Simulation summary

[r2SCAN] MgPtAl5 (P4/mmm), neutral Mg-on-Pt antisite defect, 28-atom cell, from the pure elements: energy of formation = 4.68 eV
[r2SCAN] chalcopyrite copper aluminum selenide, Ag-on-Cu substitution, 10% Ag: computed widest band gap in the vicinity of the Fermi level = 1.478 eV, computed gap between the highest occupied and lowest unoccupied levels = 1.478 eV [observed: undoped CuAlSe2 (I-42d): band gap 2.67 eV (direct)]